First-principles data

compound & space group & case & method & remark & substitution energy E_sub [eV] \\
\hline
TaSiC2 & Cm & Ga at the Si position (site 1 of 2), sublattice concentration 1/12 & PBEsol & - & 0.8 \\
silicon(IV) oxide & P1 & Sn at the Si position (site 1 of 4), sublattice concentration 1/16 & r²SCAN & doubtful: it includes the strain energy of another functional's geometry & 5.1 \\
Ta3Ni & Pm-3n & Co substituting for Ni, 1 in 8 & PET-OMat-S (machine-learned potential) & - & 0.0 \\
Sc6Ga2N & Fm-3m & Hg at the Ga position, sublattice concentration 1/8 & LDA & doubtful: it includes the strain energy of another functional's geometry & -0.1 \\
InFeF3 & Pm-3m & Pb at the In position, sublattice concentration 1/8 & r2SCAN-L & doubtful: it includes the strain energy of another functional's geometry & -0.3 \\
beta-V2O5 & P21/m & Br substituting for O (site 5 of 5), 1 in 20 & HSE06+D3(BJ) & doubtful: it includes the strain energy of another functional's geometry & 5.1 \\
Rb2KRhCl6 & P-3m1 & S at the Cl position, sublattice concentration 1/18 & MACE-MPA-0 (machine-learned potential) & - & 2.1 \\
Cs2PbTe2 & C2/c & I at the Te position, sublattice concentration 1/12 & PBEsol & - & -0.4 \\
silver sesquioxide & Fdd2 & vanadium at the Ag position, sublattice concentration 1/12 & r2SCAN+rVV10 & - & -7.4 \\
Ag2HgSnSe2Te2 & C2 & Au substituting for Ag, 1 in 8 & PET-OMat-S (machine-learned potential) & - & 0.3 \\
GaPO2S2 & P1 & Sb at the P position, sublattice concentration 1/6 & HSE06 & - & 2.8 \\
zinc metagermanate ilmenite & - & Zr at the Zn position, sublattice concentration 1/8 & PBEsol & - & -2.3 \\
wolframite-type indium orthovanadate & P2/c & Pb at the In position, sublattice concentration 1/4 & PBEsol & - & 1.9 \\
Pt2In3 & P-3m1 & Ge substituting for Pt, 1 in 12 & HSE06 & doubtful: it includes the strain energy of another functional's geometry & 3.1 \\
CuHg2BSe4 & I-4 & Ga at the B position, sublattice concentration 1/5 & PBEsol & - & -1.2 \\
mercury monoxide & P3221 & Ni at the Hg position, sublattice concentration 1/12 & r²SCAN & doubtful: it includes the strain energy of another functional's geometry & -0.4 \\
cubic niobium-three-tin & - & Li at the Nb position, sublattice concentration 1/24 & PET-MAD-S 1.6 (machine-learned potential) & - & 1.0 \\
In3Ga3AlSb7 & Cm & Sn at the In position (site 2 of 3), sublattice concentration 1/9 & LDA & doubtful: it includes the strain energy of another functional's geometry & 0.6 \\
AA-stacked graphite (carbon) & - & substitutional N dopant, sublattice concentration 1/36 & rev-vdW-DF2 & doubtful & 0.8 \\
double perovskite Ba2NiOsO6 & - & Y at the Ba position, sublattice concentration 1/8 & vdW-DF-cx & doubtful: it includes the strain energy of another functional's geometry & -0.5 \\
AgAuS & P21/m & Te at the S position, sublattice concentration 1/12 & optB88-vdW & doubtful: it includes the strain energy of another functional's geometry & 0.5 \\
SrLa2InN & P2/m & Fe at the In position, sublattice concentration 1/6 & HSE06 & - & 4.4 \\
chalcopyrite MgSiP2 & I-42d & Sr substituting for Mg, 1 in 10 & r²SCAN & - & 0.2 \\
Ti2VMoC4 & R3m & Hf substituting for Ti (site 1 of 2), 1 in 8 & vdW-DF3-opt2 & doubtful: it includes the strain energy of another functional's geometry & 0.2 \\
Mg7NiO8 & P4/mmm & Cu at the Mg position (site 3 of 4), sublattice concentration 1/28 & HSE06 & doubtful: it includes the strain energy of another functional's geometry & 4.6 \\
Cd2HgSeTe2 & C2 & P at the Te position, sublattice concentration 1/8 & PBEsol & - & 1.1 \\
rutile tin(IV) oxide & - & Ni at the Sn position, sublattice concentration 1/8 & TM & doubtful: it includes the strain energy of another functional's geometry & 4.5 \\
ordered In0.625Al0.375As & R3m & S at the As position (site 3 of 8), sublattice concentration 1/24 & r2SCAN+D3(BJ) & doubtful: it includes the strain energy of another functional's geometry & 0.5 \\
Ta3B2 & P4/mbm & Zn at the Ta position (6-fold site), sublattice concentration 1/18 & PBEsol & - & 3.7 \\
SnB2O3F2 & P31m & Li at the Sn position, sublattice concentration 1/8 & rVV10 & - & 0.4 \\
ZrNbCN & Pmm2 & O substituting for N (next to 4 Nb and 2 Zr), 1 in 8 & HSE06 & - & -1.7 \\
Mg4Au5Cu & P4/mmm & Li at the Mg position (8-fold site), sublattice concentration 1/16 & r²SCAN & - & 0.1 \\